formula & symmetry & system & method & remark & result \\
\hline
In$_2$S$_2$Te & I4$_1$md, tetragonal & - & hybrid DFT (HSE06) & - & effective mass of electrons 0.25 m₀ \\
BaSrCrTaO6 & F-43m & - & TM & not the ground state & maximum local spin moment 2.690 μ_B \\
Zn$_4$AsPN$_6$ & Cm, monoclinic & +2% biaxial strain parallel to (010) & DFT (r2SCAN) & - & static relative permittivity 11.3 \\
GaB$_2$NAs$_2$ & P3m1, trigonal & - & rSCAN & - & V/N 13.1 Å³ per atom \\